First-principles data

SiO2(101) (α-cristobalite, single SiOH: 4.9 nm⁻²), surface O atom (bonded to Si, and to Si of the adsorbate; level with the adsorbate-free surface's top heavy atom) beside the adsorbed product of the step O-H* + SiH(NMe2)3 → O-Si(NMe2)3* + H2, coverage 0.61 × 10¹⁴ cm⁻² by r2SCAN ΔSCF on r2SCAN+rVV10 geometries (remark: its lab check passed, but had no case like this; the product may have lower forms) → O 1s core-level binding energy (CLBE, from the surface's pre-adsorption vacuum level, aligned to one measured peak) 537.52 eV, O 1s relative binding energy (substrate line set to zero) -0.46 eV, O 1s XPS shift due to initial-state effects, measured from the substrate's own peak -0.31 eV, ΔBE_final(O 1s) vs. substrate peak -0.15 eV
amorphous HfO2 with 6.7 OH groups/nm², surface O atom (bonded to 2 H and Hf; donating an H bond to O; 1.1 Å below the adsorbate-free surface's top heavy atom) beside intact adsorbed TaCl5, coverage 0.84 × 10¹⁴ cm⁻² by HSE06 ΔSCF on r2SCAN+rVV10 geometries (remark: its lab check passed, but had no case like this; one small patch, and a learned potential made the glass; a bond of the surface opens) → O 1s core-level binding energy (CLBE, from the surface's pre-adsorption vacuum level, aligned to one measured peak) 538.10 eV, O 1s relative binding energy (substrate line set to zero) 3.75 eV